Calculated properties

copper scandium aluminum oxide Cu2ScAlO4 (P-3m1, no. 164), F-for-O substitution (next to 1 Cu), 1/16 substitution by PBEsol => lattice constant a 3.017 Å, lattice constant c 11.54 Å, mean distance from the doped site to its nearest neighbour 1.943 Å, change in volume per atom 0.386 %
vanadium molybdenum nitride VMoN2 (P6_3/mmc, no. 194) by r2SCAN => density of states within about 0.2 eV of the Fermi level 0.274 states/eV per atom